Calculated properties

AgBiO2 (space group Pca21) was studied in optB86b-vdW, where its magnetic moment equals 0.0 μB per atom. Within r2SCAN+U, Pd3Cu2O8 (space group No. 12) is found to have a calculated Eg (direct) of 0.91 eV. The (1 0 0) surface of Tl2SeS (space group No. 69) was studied in r2SCAN+rVV10, where its surface energy σ equals 0.3 J m-2. Bi2Sb2Te3 (space group No. 166) was studied in r2SCAN+D4, where its formation energy from the elements equals -0.1 eV atom⁻¹. Ti3SrO7 (space group No. 11) was studied in HSE, where its calculated energy gap equals 4.2 eV. dolomite-type BaTiB2O6 (space group No. 148) was studied in r²SCAN, where its crystallographic density Dx equals 4.18 g/cm3, its energy above the convex hull of competing phases equals -8 meV/atom and its E_coh equals 6.67 eV atom⁻¹. TaHg3Bi2F12 (space group No. 2) was studied in r2SCAN+rVV10, for the best-conducting or the mean polarisation, where its lowest plasmon energy ħω_p (highest-conductivity or averaged polarization) equals 2.90 eV. Within r²SCAN, the (0 1 0) surface of HfLiNaCs2O4 (space group No. 2) is found to have a surface energy σ of 0.3 J m-2. Within r²SCAN, the (1 0 0) surface of Ni6La6P17 (space group No. 217) (no spin) is found to have a surface energy σ of 1.2 J m-2. Gd3O3N (space group No. 214) was studied in r²SCAN, where its shear modulus G equals 58 GPa and its E equals 147 GPa. Sn2MgCaO6 (space group No. 146) (temperature: 300) was studied in Boltzmann equation in r2SCAN, where its average κL at room temperature (BTE, r2SCAN) equals 9.13 W/m-K, its lattice thermal conductivity along the least conductive direction at room temperature (r2SCAN) equals 7.40 W/m-K, its highest-to-lowest directional ratio of lattice thermal conductivity κl at room temperature obtained by solving the BTE with r2SCAN force constants equals 1.35, its average phonon linewidth-to-frequency ratio at room temperature from the Boltzmann transport equation with r2SCAN equals 1.54 % and its fraction of the phonon thermal conductivity carried by interband tunneling at room temperature (r2SCAN BTE) equals 3.02 %. Within HSE, Al4As2S3 (space group Pca21) is found to have a calculated energy gap of 3.3 eV. Within r²SCAN, Sc6NiN4 (space group No. 139) is found to have a ρph(300 K) along the best-conducting direction (r2SCAN) of 14.60 micro-ohm cm, a ratio of the largest to the smallest principal resistivity calculated with r2SCAN of 10.13, a phonon-limited resistivity at 77 K from the Ziman formula (r2SCAN) of 2.36 micro-ohm cm, a phonon-limited (1/ρ)(dρ/dT) at room temperature from r2SCAN of 0.423 % per K, a Drude scattering time τ at room temperature of 19.7 fs and a Drude plasma frequency calculated with r2SCAN of 3.45 eV. Within r2SCAN+U, Ti4Co3CaO12 (space group No. 204) is found to have a shear modulus G of 116 GPa and an E of 297 GPa. Within Boltzmann equation in PET-OMat, on a structure that the potential relaxed and DFT didn't, V2Ni2O7 (space group No. 14) (temperature: 300) is found to have a fractional contribution of the wave-like channel to κph at room temperature from the BTE using a machine-learning potential (MLP) of 8.23 %, a relative weight of the four-phonon channel in the scattering of phonons that carry heat, from MLIP-based Boltzmann transport at room temperature of 4.7 %, a cutoff MFP giving half of the total lattice thermal conductivity at room temperature by the BTE with a machine-learned force field of 45.9 nm, a MLIP lattice thermal conductivity in the a direction at room temperature from the phonon BTE of 5.35 W/m-K, a κL along b at room temperature (BTE, MLIP) of 6.02 W/m-K and a c-axis lattice thermal conductivity at room temperature from the Boltzmann transport equation with a machine-learned potential of 5.94 W/m-K. Within LDA, the (21-31) surface of BiPb3InHg (space group No. 174) is found to have a surface energy σ of 0.5 J m-2.